First-principles data

Within r2SCAN, Ag1 Al3 La2 in R-3m is found to have a ρ of 5.78 g/cm^3, an energy relative to competing phases of 6 meV/atom, a cohesive energy (E_coh) of 4.07 eV/atom and a Fermi-level density of states of 0.54 per eV per atom. Within r2SCAN, GaNb3O9 in Pmc21 is found to have a ρ of 5.21 g/cm^3, an energy relative to competing phases of 90 meV/atom and a cohesive energy (E_coh) of 6.32 eV/atom. Within r²SCAN0, As1 Ba24 O40 Si7 in I-4m2 is found to have a ρ of 5.84 g/cm^3 and an energy relative to competing phases of 32 meV/atom. Within r²SCAN+rVV10, Cu2 Pd1 Ta1 Te4 in P-42m is found to have a ρ of 7.36 g/cm^3, an energy relative to competing phases of 62 meV/atom, a cohesive energy (E_coh) of 4.16 eV/atom and a Fermi-level density of states of 0.90 per eV per atom. C5 Ga3 Zr3 in P6_3/mmc was studied in r2SCAN, where its ρ equals 6.53 g/cm^3, its energy relative to competing phases equals 194 meV/atom, its cohesive energy (E_coh) equals 6.15 eV/atom and its Fermi-level density of states equals 0.09 per eV per atom. La3ScO6 in P21/c was studied in r2SCAN, where its ρ equals 6.07 g/cm^3, its energy relative to competing phases equals 87 meV/atom and its cohesive energy (E_coh) equals 6.96 eV/atom. Zr4BN in Imma was studied in r2SCAN, where its ρ equals 6.12 g/cm^3, its energy relative to competing phases equals 51 meV/atom, its cohesive energy (E_coh) equals 6.53 eV/atom and its Fermi-level density of states equals 0.34 per eV per atom. Ba2 Mn1 O4 in I4/mmm was studied in r²SCAN+U, where its ρ equals 6.38 g/cm^3 and its energy relative to competing phases equals 27 meV/atom. Pb3Bi2Se6 in R-3m was studied in vdW-DF-cx, where its ρ equals 8.02 g/cm^3 and its energy relative to competing phases equals 3 meV/atom. KCuSe4 in P212121 was studied in r²SCAN+rVV10, where its ρ equals 4.61 g/cm^3, its energy relative to competing phases equals 0 meV/atom and its cohesive energy (E_coh) equals 3.12 eV/atom. Within r2SCAN, Ca1 O4 Ru1 in Cmcm is found to have a ρ of 4.43 g/cm^3, an energy relative to competing phases of 110 meV/atom, a cohesive energy (E_coh) of 5.00 eV/atom and a Fermi-level density of states of 0.30 per eV per atom. cadmium cyanamide in I-42d was studied in r²SCAN+rVV10, where its ρ equals 3.94 g/cm^3, its energy relative to competing phases equals 84 meV/atom and its cohesive energy (E_coh) equals 4.62 eV/atom.